[HSE06] AgAl6CuTi4 (space group C2/m, monoclinic): polycrystalline transverse sound velocity = 4.131 km s⁻¹, elastic-constant Debye temperature T_D = 545.0 K